Computed values

formula	system	functional	remark	free energy of the product complex with respect to the isolated reactants at 25 °C [kJ mol⁻¹]
Si–Si bond scission by OH⁻ in water for the silicon model cluster SiH(SiH$_3$)$_2$–SiH$_3$	no further explicit waters, etchant at 1 mol/L, associative path	DLPNO-CCSD(T)/CBS//B3LYP-D4 plus ωB97M-V/SMD solvation	this method missed its lab check; with so few waters the separated reactants lie too high, so the etchant seems too reactive	-77.2